DFT results

Pt3SeS5 (P3m1), S_Se^×, cell size N_atoms = 36 / optB88-vdW / electronic DOS in a window of about ±0.4 eV centered on the Fermi energy: 0.137 states/eV per atom
HgZnSSe(11-20) surface (P3m1), 4.0 Å thick film / DFT (PBEsol) / specific surface energy: 0.19 J m⁻²
Ga3Al2AsSb4 (Imm2) / SevenNet-0 (machine-learned potential) / K0: 47 GPa
Ta2AsP (Imm2), Vac_As^×, cell size N_atoms = 36 / DFT (PBE) / electronic DOS in a window of about ±0.4 eV centered on the Fermi energy: 0.300 states/eV per atom
PtSeTe (P3m1), Vac_Pt^×, 27-atom cell, chemical potentials of the pure elements / PET-OMAD-S (machine-learned potential) / defect formation energy: 2.25 eV
FeSi-type RhSn(001) surface, 5.1 Å thick film / r2SCAN meta-GGA (remark: doubtful: it includes the strain energy of another functional's geometry) / specific surface energy: 1.03 J m⁻²
hexagonal yttrium oxide (P-3m1), Sc_Y, substituted fraction x = 1/18 / HSE06 hybrid DFT / theoretical largest gap near EF: 5.746 eV / theoretical electronic gap between occupied and empty levels: 5.746 eV [measured: undoped Y2O3 (Ia-3): band gap 5.5 eV]
CsRb3Pd2Bi2As2 (Amm2) / DFT-LDA / Cs2PdBiAs–Rb2PdBiAs mixing energy (Amm2 endmembers as reference): -7.561 meV/atom
CaPd2As2(100) surface (I4/mmm), 4.4 Å thick film / DFT (PBE) / mean nearest-neighbor separation: 2.547 angstrom / separation of the film's two opposite outermost atomic planes: 2.621 angstrom / minimum interatomic distance: 2.468 angstrom
SrPbTiSnO6 (F-43m) / revPBE (remark: doubtful) / reciprocal of the direction-averaged inverse hole effective mass: 1.404 mₑ
Ag2ZnSiSO3 (Pc) / r2SCAN meta-GGA / mean shortest distance from O to any other atom: 1.620 angstrom / mean shortest distance from S to any other atom: 2.201 angstrom
Ti3SnSi4S16 (I-4m2) / DFT-LDA / reciprocal of the direction-averaged inverse hole effective mass: 0.996 mₑ
TiSiC2 (P63mc), (11-20) surface, 6.3 Å film / PET-OMat-S (machine-learned potential) / specific surface energy: 1.68 J m⁻²
TaNbW2S8 (Pmm2) / PBE+D3(BJ) / length of lattice vector a: 3.231 angstrom / b: 11.96 angstrom / unit cell dimension c: 5.608 angstrom
TaNb2N3 (P-6m2), (11-20) surface, 7.3 Å film / r2SCAN meta-GGA / electronic DOS in a window of about ±0.2 eV centered on the Fermi energy: 0.500 states/eV per atom
HfZrC (Pmn2_1), Y_Hf, substituted fraction x = 1/8 / r2SCAN meta-GGA / length of lattice vector a: 3.402 angstrom / b: 5.487 angstrom / unit cell dimension c: 5.489 angstrom / average bond length at the dopant site (3 nearest neighbors): 2.424 angstrom / ΔV_atom/V_atom: 1.766 %